{"formula": "InPbGaF6", "sg": "P312", "xc": "r2SCAN", "mean electron effective mass [electron masses]": 1.72}
{"formula": "Hf-V-Mo-Ga compound HfVMoGa4", "sg": "I-4m2, No. 119", "xc": "HSE06", "density of states within about 0.2 eV of the Fermi level [states/eV per atom]": 0.397}
{"formula": "XeN2O4F2", "sg": "P-1", "xc": "r2SCANh", "computed smallest direct gap [eV]": 3.477}
{"formula": "Nb-Mo compound NbMo", "sg": "Pm-3m, No. 221", "case": "-3% axial strain in the [110] direction", "xc": "AM05", "lowest optical phonon at the zone centre (negative if imaginary) [cm⁻¹]": 256.5}
{"formula": "IrSF", "sg": "P3m1", "xc": "HSE06+D3", "computed band gap [eV]": 2.5}
{"formula": "Co-Au compound Co7Au", "sg": "Fm-3m, No. 225", "xc": "r2SCAN", "density of states within about 0.2 eV of the Fermi level [states/eV per atom]": 0.984, "spin polarisation near the Fermi level [%]": -73.42, "largest spin moment on one atom [μB]": 1.952}
{"formula": "InGaAsSb", "sg": "P4/mmm", "xc": "BEEF-vdW", "density of states within about 0.2 eV of the Fermi level [states/eV per atom]": 0.624, "mean Fermi velocity [10⁵ m/s]": 7.589}
{"formula": "C26H16O2", "sg": "P21/c", "case": "at 0.5 GPa", "xc": "r2SCAN+D4", "remark": "doubtful: the cell isn't fully relaxed", "hole mass (harmonic mean over directions) [m_e]": 1.744}